Q: What does ωB97M-V/SMD//B3LYP-D4 give for the second intermediate in the aqueous cleavage of the B-O bond of B(OH)F-OSi(OH)3 (a cluster model of borosilicate glass) by HF with H3PO4 (3 further explicit waters, etchant at 1 mol/L, its parts already together, associative path; at this point: adduct)?
A: The Wiberg bond order (WBO) of the boron–oxygen bond to the leaving group is 0.85, the IAO-derived charge of the boron center is 1.03 e and the IAO charge on the leaving O is -0.90 e.

Task: estimate the ωB97M-V/SMD//B3LYP-D4 result for the third transition state in the aqueous cleavage of the B-O bond of B(OH)F-OSi(OH)3 (a cluster model of borosilicate glass) by water (helped by NH3) (3 further explicit waters, etchant at 1 mol/L, associative path; at this point: B-O breaks).
Answer: Wiberg bond order (WBO) of the boron–oxygen bond to the leaving group 0.17, IAO-derived charge of the boron center 1.00 e and IAO charge on the leaving O -1.01 e